At the r2SCAN meta-GGA level, La2AcS4 (space group I-42d) shows a G of 19 GPa and a Young's modulus E of 53 GPa.
At the r2SCAN meta-GGA level, Sr2FeIrO6 (space group P4/mmm) shows a cell volume per atom of 12.0 Å^3/atom.
According to DFT (PBE), GdPt2BeSi (space group I4mm) has a mass density of 11.91 g/cc, an energy relative to the most stable decomposition products of 29 meV atom⁻¹, an atomization energy per atom of 5.57 eV atom⁻¹ and an electronic density of states at the Fermi level N(EF) of 0.42 per eV per atom.
At the DFT (PBE) level, V5Ni4P4 (space group I4/m) shows a total magnetic moment per atom of 0.00 μB per atom.